Computed values

formula, symmetry, case, functional, remark, result
tetragonal CuO₂Sr, -, uniaxially strained by +2.4% along [110], r2SCAN, -, ⟨ε⊥⟩ -0.534 %
AlBi₂In₅P₄, P3m1, -, PBEsol, -, C33 89.32 GPa; C44 12.81 GPa; Poisson's ratio νH in the Hill approximation 0.355; longitudinal wave speed cL in a polycrystal 3.677 km s⁻¹; polycrystalline transverse sound velocity 1.743 km s⁻¹; Debye temperature from elastic constants 191.9 K
W4NiGaC2, P-6m2, -, HSE06, without LO-TO splitting, highest-frequency Γ mode without LO–TO splitting 683 cm⁻¹
Cl₆PdS₂, P1̄, pressure: 3 GPa, EV93, -, calculated minimum direct band gap 1.548 eV